crystal, case, method, remark, result
non-crystalline In-Zn oxide of metal composition In:Zn = 5:1, "In atom (bonded to 6 O; 3.78 Å from the defect) at an O vacancy (charge +2; the missing O was bonded to 3 In; nearest metals In at 2.1 Å, In at 2.1 Å, In at 2.7 Å, Zn at 3.0 Å and In at 3.8 Å)", HSE06 on r2SCAN geometries, "such values missed their lab check, which had only other elements; a learned potential made the glass", nuclear quadrupole interaction constant C_Q(¹¹⁵In) 155 MHz
gas-phase conversion of TaBr2I3 to TaBrI4 via protonolysis by HI with release of HBr, -, ωB97M-V//ωB97X-D3(BJ), this method missed its lab check on transition metals' reaction enthalpies, enthalpy of reaction at 298 K 17.2 kJ/mol; Gibbs free energy of the products relative to the reactants at 100 °C and 1 bar 15.9 kJ/mol; Gibbs free energy of the products relative to the reactants at 200 °C and 1 bar 15.7 kJ/mol; Gibbs free energy of the products relative to the reactants at 300 °C and 1 bar 15.6 kJ/mol; Gibbs free energy of the products relative to the reactants at 400 °C and 1 bar 15.4 kJ/mol
bare Co(0001) substrate, "ordered monolayer of the thiol C6H5F9S (R-SH → RS* + ½ H2, R = 1H,1H,2H,2H-perfluorohexyl), 3.17 molecules per nm², 1 per cell", r2SCAN+rVV10 on rev-vdW-DF2 geometries, not checked against measurements; uncertain by about 0.2 μB, coating-induced spin moment change of the ferromagnetic slab 0.2 μB per molecule
"aqueous conversion of [Fe(C6H19N4)(OH)(H2O)2]³⁺ (distorted octahedral, sextet, ligand bound by 3 amine N, protonated at amine N) to [Fe(C6H20N4)(OH)2(H2O)]³⁺ (square pyramidal, sextet, ligand bound by 2 amine N, protonated at amine N ×2)", "balanced by liquid water; ligand, in any protonation state: triethylenetetramine", r2SCAN-D4/SMD//B3LYP-D4 with no outer waters, not checked against measurements, standard Gibbs energy change at 25 °C 11.2 kJ/mol